DFT results

Crystal  Space group  Method  Result
monoclinic Al<sub>9</sub>Ir<sub>3</sub>Ca<sub>2</sub>  #15  DFT (r2SCAN)  shortest Ir–Al bond length 2.55 Å; shortest Ca–Al bond length 3.05 Å
TiCo2Al3  P4/mmm  DFT (r2SCAN)  shortest Co–Al bond length 2.45 Å; shortest Ti–Al bond length 2.83 Å
tetragonal Al<sub>3</sub>Co<sub>2</sub>Fe  #123  DFT (r2SCAN)  shortest Co–Al bond length 2.45 Å; shortest Fe–Al bond length 2.55 Å
tetragonal Ga<sub>2</sub>ScBa  #123  DFT (r2SCAN)  minimum Ga–Ga interatomic distance 2.74 Å; shortest Sc–Ga bond length 2.92 Å; shortest Ba–Ga bond length 3.52 Å
monoclinic UMn<sub>2</sub>K<sub>3</sub>Se<sub>6</sub>  #12  r2SCAN+rVV10  shortest Mn–Se bond length 2.75 Å; shortest U–Se bond length 2.77 Å; shortest K–Se bond length 3.23 Å
orthorhombic Bi<sub>2</sub>Ti<sub>5</sub>As<sub>2</sub>  #64  DFT (r2SCAN)  shortest Ti–As bond length 2.57 Å; shortest Ti–Bi bond length 2.86 Å
CrNi3Rh4  Pmma  DFT (r2SCAN)  shortest Ni–Rh bond length 2.53 Å; shortest Cr–Rh bond length 2.59 Å
tetragonal RuCrVTa  #99  DFT (r2SCAN)  shortest V–Cr bond length 2.54 Å; shortest V–Ru bond length 2.63 Å; shortest Ta–Cr bond length 2.64 Å
monoclinic UPb<sub>2</sub>K<sub>3</sub>Se<sub>6</sub>  #12  r2SCAN+rVV10  shortest U–Se bond length 2.78 Å; shortest Pb–Se bond length 3.06 Å; shortest K–Se bond length 3.23 Å
Ti5Re4Ga  P4/mmm  DFT (r2SCAN)  shortest Ti–Re bond length 2.62 Å; shortest Ti–Ga bond length 2.74 Å
tetragonal PuGdO<sub>4</sub>  #141  DFT (r2SCAN)  shortest Pu–O bond length 2.27 Å; shortest Gd–O bond length 2.37 Å
tetragonal Au<sub>4</sub>YLa  #123  DFT (r2SCAN)  minimum Au–Au interatomic distance 2.93 Å; shortest Y–Au bond length 2.98 Å; shortest La–Au bond length 3.15 Å
cubic Ru<sub>6</sub>Zr<sub>2</sub>C  #225  DFT (r2SCAN)  shortest Ru–C bond length 2.05 Å; shortest Zr–Ru bond length 2.82 Å
monoclinic PaNiCsS<sub>3</sub>  #11  r2SCAN+rVV10  shortest Ni–S bond length 2.26 Å; shortest Pa–S bond length 2.55 Å; shortest Cs–S bond length 3.41 Å
Ba7Bi2SbO2  I4/mmm  r2SCAN+rVV10  shortest Ba–O bond length 2.67 Å; shortest Ba–Bi bond length 3.53 Å; shortest Ba–Sb bond length 3.77 Å
monoclinic RuFeSb<sub>4</sub>  #10  DFT (r2SCAN)  shortest Fe–Sb bond length 2.58 Å; shortest Ru–Sb bond length 2.65 Å
KAcSiSe4  P21/m  r2SCAN+rVV10  shortest Si–Se bond length 2.24 Å; shortest Ac–Se bond length 3.10 Å; shortest K–Se bond length 3.34 Å
CuMg14FeO16  Pmmm  r2SCAN+U  shortest Fe–O bond length 2.02 Å; shortest Mg–O bond length 2.07 Å; shortest Cu–O bond length 2.10 Å
orthorhombic Al<sub>2</sub>O<sub>3</sub> (aluminum oxide)  #61  DFT (r2SCAN)  shortest Al–O bond length 1.83 Å
tetragonal BeHg<sub>3</sub>Te<sub>4</sub>  #121  r2SCAN+rVV10  shortest Be–Te bond length 2.45 Å; shortest Hg–Te bond length 2.81 Å
Zr2AgIn2  C2/m  DFT (r2SCAN)  shortest Ag–In bond length 2.91 Å; shortest Zr–Ag bond length 2.98 Å; shortest Zr–In bond length 3.04 Å
tetragonal Ta<sub>2</sub>TiGe<sub>2</sub>  #127  DFT (r2SCAN)  minimum Ge–Ge interatomic distance 2.55 Å; shortest Ta–Ge bond length 2.60 Å; shortest Ti–Ge bond length 2.63 Å
cubic Si<sub>3</sub>As<sub>4</sub>  #215  DFT (r2SCAN)  shortest Si–As bond length 2.40 Å
trigonal Cd<sub>2</sub>Ba<sub>2</sub>O<sub>2</sub>TeS  #156  r2SCAN+rVV10  shortest Cd–O bond length 2.12 Å; shortest Ba–O bond length 2.58 Å; shortest Cd–S bond length 2.62 Å; shortest Cd–Te bond length 2.79 Å